Calculated properties

Q: What does HSE06 give for Tl3Cr2Cl9 [P63/mmc]?
A: The calculated direct gap E_g^dir is 3.57 eV and the calculated band gap in the presence of spin-orbit coupling is 3.56 eV.